{"formula": "CCl2F3I", "sg": "Cmce, orthorhombic", "case": "+2.4% uniaxial strain along [001], other dimensions held", "xc": "r²SCAN+D3(BJ)", "mean nearest-neighbour (NN) spacing [Å]": 1.783, "minimum first-shell distance around F [Å]": 1.310, "largest F–ligand distance in the first coordination shell [Å]": 1.317}
{"formula": "Mg7CdS6Se2", "sg": "P3m1, trigonal", "xc": "r²SCAN", "formation energy from the elements [eV/atom]": -1.5}
{"formula": "WCoSb2", "sg": "P63/mmc, hexagonal", "xc": "HSE", "elastic stiffness c44 [GPa]": 132.6, "Poisson's ratio (Hill)": 0.282, "polycrystalline longitudinal elastic wave velocity vl [km s⁻¹]": 4.909, "transverse acoustic velocity vT in polycrystalline form [km s⁻¹]": 2.705, "Debye temperature from elastic wave velocities [K]": 342.8}
{"formula": "silicon", "sg": "P43212, tetragonal", "measured": "Si (Fd-3m): bulk modulus = 99 GPa (experimental reference value)", "xc": "GFN1-xTB (tight binding)", "bulk elastic modulus [GPa]": 65}
{"formula": "InZnLa", "sg": "P63mc, hexagonal", "xc": "GGA-PBEsol", "density of electronic states g(E) within roughly 0.2 eV on either side of the Fermi level [states/eV per atom]": 0.175}
{"formula": "ZnCd3Se4", "sg": "P-43m, cubic", "case": "on the lattice of Cd3ZnS4", "xc": "PBEsol+D3", "calculated direct band gap [eV]": 0.932}
{"formula": "Ga3Al3Hg2Fe", "sg": "P-62m, hexagonal", "xc": "GGA-PBEsol", "mass density [g cm⁻³]": 8.072, "mean nearest-neighbour (NN) spacing [Å]": 2.553, "unit-cell edge length a [Å]": 7.230, "c-axis lattice parameter [Å]": 3.395, "mean distance between the mercury site and the 9 closest atoms [Å]": 2.861}
{"formula": "BaAg2HfTeS2Se", "sg": "P1", "xc": "r²SCAN", "electron effective mass m* [m₀]": 0.94}
{"formula": "Ni2PtGe", "sg": "I-4m2, tetragonal", "xc": "LDA", "remark": "doubtful: it includes the strain energy of another functional's geometry", "formation energy from the elements [eV/atom]": -0.3}
{"formula": "2H-CuScO2", "case": "-0.75% uniaxial strain along [0001]", "measured": "unstrained CuScO2 (phase not stated): band gap = 3.5 eV", "xc": "HSE", "calculated electronic band gap [eV]": 3.7}
{"formula": "CuSc2Hf", "sg": "P4/mmm, tetragonal", "xc": "WC", "formation energy from the elements [eV/atom]": -0.1}
{"formula": "Ga4InAuSe8", "sg": "P-42m, tetragonal", "xc": "GGA-PBEsol", "elastic stiffness c44 [GPa]": 20.06, "Poisson's ratio (Hill)": 0.298, "polycrystalline longitudinal elastic wave velocity vl [km s⁻¹]": 3.341, "transverse acoustic velocity vT in polycrystalline form [km s⁻¹]": 1.793, "Debye temperature from elastic wave velocities [K]": 204.6}
{"formula": "YNaSSe", "sg": "R3m, rhombohedral", "xc": "HSE", "calculated electronic band gap [eV]": 2.8}
{"formula": "Ca2HgC3N6", "sg": "C2/m", "xc": "DD-r²SCANH", "calculated electronic band gap [eV]": 3.5}
{"formula": "Cu2LuYTe4", "sg": "P2/m, monoclinic", "xc": "WC", "remark": "doubtful: it includes the strain energy of another functional's geometry", "formation energy from the elements [eV/atom]": -0.8}
{"formula": "AlMg2NaSeS3", "sg": "Cm, monoclinic", "case": "+2% biaxial strain in the (010) plane", "xc": "GGA-PBEsol", "calculated electronic band gap [eV]": 2.9}
{"formula": "Pt2Co", "sg": "I4/mmm, tetragonal", "case": "+1% biaxial strain in the (001) plane", "xc": "r²SCAN", "magnetization M [Bohr magnetons per atom]": 0.9}
{"formula": "VKHFCl2", "sg": "Pmmm, orthorhombic", "xc": "optB88-vdW", "magnetization M [Bohr magnetons per atom]": 0.3}
{"formula": "BaAlCuTe2Se", "sg": "Cmc21", "xc": "r²SCAN", "calculated direct band gap [eV]": 0.499}
{"formula": "LiPtNiGa", "sg": "F-43m", "xc": "GGA-PBEsol", "lowest Γ-point phonon frequency excluding acoustic modes (imaginary reported as negative) [cm^-1]": 150.2}
{"formula": "Nb5Ba2O9", "sg": "P4/mmm, tetragonal", "xc": "LDA", "calculated electronic band gap [eV]": 0.0}
{"formula": "Hg2MgS3", "sg": "P-3m1, trigonal", "xc": "r²SCAN", "mass density [g cm⁻³]": 7.187, "mean nearest-neighbour (NN) spacing [Å]": 2.691, "unit-cell edge length a [Å]": 3.842, "c-axis lattice parameter [Å]": 9.430, "mean distance between the sulfur site and the 6 closest atoms [Å]": 2.720}
{"formula": "Au2USi2", "sg": "P4/nmm, tetragonal", "xc": "HSE", "remark": "not the ground state; doubtful: it includes the strain energy of another functional's geometry", "formation energy from the elements [eV/atom]": -0.4}
{"formula": "LiCuZnHfS4", "sg": "P222", "xc": "GGA-PBEsol", "hole effective mass (harmonic mean over directions) [m₀]": 1.306}